r2SCAN meta-GGA predicts that Rh_{Si} in nickel monosilicide (space group Pnma) (remark: not checked against measurements) has a formation energy above that of the most favorable Rh site, at the Ni-rich extreme where the formation energy of a native defect falls to zero of 1.02 eV, a formation energy above that of the most favorable Rh site, at the Si-rich extreme where the formation energy of a native defect falls to zero of 5.23 eV and a formation energy relative to the most stable Rh site, at the midpoint of the chemical potential range of 3.12 eV.
r2SCAN meta-GGA gives Rh_{Al} in nickel monoaluminide (space group Pm-3m) (remark: not checked against measurements) a formation energy above that of the most favorable Rh site, at the Ni-rich extreme where the formation energy of a native defect falls to zero of 0.64 eV, a formation energy above that of the most favorable Rh site, at the Al-rich extreme where the formation energy of a native defect falls to zero of 2.69 eV and a formation energy relative to the most stable Rh site, at the midpoint of the chemical potential range of 1.67 eV.
DFT (PBEsol) predicts that Rh_{Al} in copper dialuminide (space group I4/mcm) (remark: not checked against measurements) has a formation energy above that of the most favorable Rh site, at the Cu-rich extreme where the formation energy of a native defect falls to zero of 0.48 eV, a formation energy above that of the most favorable Rh site, at the Al-rich extreme where the formation energy of a native defect falls to zero of 1.82 eV and a formation energy relative to the most stable Rh site, at the midpoint of the chemical potential range of 1.15 eV.
r2SCAN meta-GGA gives Rh_{Mo} in molybdenum disilicide (space group I4/mmm) (remark: not checked against measurements) a formation energy above that of the most favorable Rh site, at the Mo-rich extreme where the formation energy of a native defect falls to zero of 2.04 eV, a formation energy above that of the most favorable Rh site, at the Si-rich extreme where the formation energy of a native defect falls to zero of 0.00 eV and a formation energy relative to the most stable Rh site, at the midpoint of the chemical potential range of 0.00 eV.
r2SCAN meta-GGA predicts that Rh_{Co} in cobalt monosilicide (space group P213) (remark: not checked against measurements) has a formation energy above that of the most favorable Rh site, at the Co-rich extreme where the formation energy of a native defect falls to zero of 0.00 eV, a formation energy above that of the most favorable Rh site, at the Si-rich extreme where the formation energy of a native defect falls to zero of 0.00 eV and a formation energy relative to the most stable Rh site, at the midpoint of the chemical potential range of 0.00 eV.